monoclinic hafnium oxide [#14], strontium replacing hafnium complexed with titanium replacing hafnium, charge -1, spin 1/2, about C1 symmetry, nucleus: Sr with 7 O at 2.27 to 2.55 Å, part of the defect, 4.45 Å from the atom with the most spin; r²SCAN on HSE06 geometries (remark: this charge is never the stable one; the sign means little, as η is near 1); ⁸⁷Sr QCC (eQV_zz/h) 87.3 MHz
ordered Hf0.5Zr0.5O2 [#7], strontium replacing hafnium complexed with strontium replacing hafnium, polar orthorhombic phase, Hf and Zr in alternate (001) planes, charge -1, spin 1/2, about C1 symmetry, nucleus: Sr with 8 O at 2.34 to 3.08 Å, part of the defect, 3.51 Å from the atom with the most spin; r²SCAN on HSE06 geometries (remark: this charge is never the stable one); ⁸⁷Sr QCC (eQV_zz/h) 78.6 MHz; integrated spin magnetization in the atom's Voronoi volume 0.000 electrons